{"compound": "TaRuCo", "space_group": "P63/mmc", "method": "r²SCAN", "wavenumber of the lowest-lying optical phonon at the Brillouin zone centre (negative if imaginary) [cm-1]": 93.11}
{"compound": "VNi", "space_group": "P4/mmm, no. 123", "method": "PET-OMat-S (machine-learned potential)", "wavenumber of the lowest-lying optical phonon at the Brillouin zone centre (negative if imaginary) [cm-1]": 202.2}
{"compound": "Ca2Pd4InSn", "space_group": "P-3m1", "method": "SevenNet-l3i5 (machine-learned potential)", "wavenumber of the lowest-lying optical phonon at the Brillouin zone centre (negative if imaginary) [cm-1]": 46.44}
{"compound": "AgBiF4", "space_group": "P4/mmm", "method": "PBEsol", "wavenumber of the lowest-lying optical phonon at the Brillouin zone centre (negative if imaginary) [cm-1]": 63.99, "mean high-frequency relative permittivity": 3.434, "n∞ (orientational average)": 1.853}
{"compound": "MgSc3Ni2", "space_group": "P4/mmm, no. 123", "method": "PBEsol", "wavenumber of the lowest-lying optical phonon at the Brillouin zone centre (negative if imaginary) [cm-1]": 91.84}
{"compound": "La3PSe2", "space_group": "C2/m, no. 12", "method": "PBEsol", "wavenumber of the lowest-lying optical phonon at the Brillouin zone centre (negative if imaginary) [cm-1]": 80.45}
{"compound": "Pd8Zn2Sb", "space_group": "C2/m", "method": "PBEsol", "wavenumber of the lowest-lying optical phonon at the Brillouin zone centre (negative if imaginary) [cm-1]": 67.42}
{"compound": "Ba7Sr4Ca", "space_group": "P-3m1, no. 164", "method": "PET-MAD-S 1.6 (machine-learned potential)", "wavenumber of the lowest-lying optical phonon at the Brillouin zone centre (negative if imaginary) [cm-1]": 21.02}